DFT results

[r²SCAN+rVV10] Pa-3 PdSb2(100) on F-43m BN(110) (remark: this method failed a lab check: work of separation): work of separation = 0.361 J/m²
[r²SCAN+rVV10] VCl₂ (2L): work of separation = 0.204 J/m², shear stiffness = 12.8 GPa/nm, gap between the layers' outermost nuclei = 3.03 Å
[r²SCAN+rVV10] Nb(110)/V₂O₅(001) stack (remark: this method failed a lab check: work of separation): work of separation = 3.74 J/m²
[r²SCAN+rVV10] SnTe(111)/ZnTiO₃(0001) stack: work of separation = 0.546 J/m², shortest distance across = 2.32 Å, interface dipole = 0.471 eV
[r²SCAN+rVV10] Fm-3m Pt(100) on I41/amd ScVO4(101) (remark: this method failed a lab check: work of separation): work of separation = 1.14 J/m²
[r²SCAN+rVV10] Na(110)/Nb₂O₅(100) stack, lattice match 2 (remark: this method failed a lab check: work of separation): work of separation = 1.30 J/m²
[r²SCAN+rVV10] GaAs(110)/SiGe(110) stack: work of separation = 2.37 J/m², shortest distance across = 2.38 Å, interface dipole = -0.253 eV
[r²SCAN+rVV10] Im-3m Nb(111) on P-3m1 MgO2H2(0001) (remark: this method failed a lab check: work of separation): work of separation = 0.693 J/m²